| crystal | symmetry | case | method | remark | result |
|---|---|---|---|---|---|
| amorphous phase of In-Ga-Zn-O with 3:2:1 cation stoichiometry | - | O atom (bonded to 3 In; 3.49 Å from the defect) at an O vacancy (charge +2; the missing O was bonded to 2 In, 1 Ga and 1 Zn; nearest metals Zn at 2.5 Å, In at 2.8 Å, Ga at 2.8 Å, In at 3.3 Å and In at 3.5 Å) | LAK on r²SCAN geometries | such values missed their lab check; a learned potential made the glass; includes a lasting rearrangement of the glass | ¹⁷O C_Q 5.76 MHz |
| double-layer InSe with no interlayer rotation at the halfway point of the slip between AbbA BccB and AbbA CaaC stacking orders | - | sites lettered from the bottom, anions in capitals | rev-vdW-DF2 | not checked against measurements; sensitive to the choice of valence shells | E − E(AbbA BccB) 19.81 meV per unit cell; d_int (distance between the layers' facing atomic planes) 3.151 Å |
| reaction Mo(N(CH3)2)4* → Mo(N(CH3)2)3* + N(CH3)2* on Mo(110) precovered with 3.4 N(CH3)2 per nm² | - | 1.75 nm² cell | RPBE//rev-vdW-DF2 | - | ETS relative to the gas-phase reactant 4.43 eV; ETS(covered) − ETS(clean), both relative to the gas phase 4.95 eV |
| cubic Si | Fd-3m, #227 | sulfur interstitial at the extrinsic Frank partial, Burgers vector 1/3⟨111⟩, line along ⟨110⟩, fault plane (111), core structure: 5/7 ring, with every atom fourfold, one defect per 15.4 Å of line | DFT (r2SCAN) | - | d_min(S–X) in bulk, X = any neighboring atom, charge state 0 2.1 Å; net charge on the sulfur atom from Löwdin population analysis, for the bulk defect with total charge 0 -0.22 e; relaxation volume in the bulk, charge state 0 18.8 Å^3 |
| oxygen vacancy in amorphous In–Ga–Zn–O (In:Ga:Zn = 5:1:6) | - | - | HISS | a learned potential made the glass; not checked against measurements | inter-sample standard deviation of the long-range activation barrier for migration from the deepest site, charge state +2 0.17 eV |
| hexagonal AlAuSc | P-62c, #190 | r2SCAN structure | r²SCAN + SOC | - | ⟨vF⟩ 4.01 ×10⁵ m/s |
| TaN | P-6m2 | free-standing 0.72 nm thick (0001) film, 5 atomic layers, both faces Ta-terminated, with 6.7 N atoms/nm² adsorbed in an ordered layer on the top face, 300 K, current along [1-100] | PBEsol on rescaled r²SCAN geometries | not checked against measurements | ballistic conductance per unit width G/W 6.73 G₀/nm; ballistic conductance per unit cross-sectional area 0.727 ×10¹⁵ S/m²; ballistic G/A as a fraction of the bulk value 15.7; ratio of electrical conductivity to that of the bulk for a common constant relaxation time 13.8 |
| lanthanum-doped wurtzite Ga₀.₇₅Sc₀.₂₅N (4.17% of cation sites) | - | stress-free, one quasi-random Ga34Sc12La2N48 cell, single domain | DFT (PBEsol) | not checked against measurements | e33 1.65 C/m²; e31 -0.53 C/m²; e15 -0.32 C/m²; effective piezoelectric stress coefficient e31,f of a clamped film -1.32 C/m² |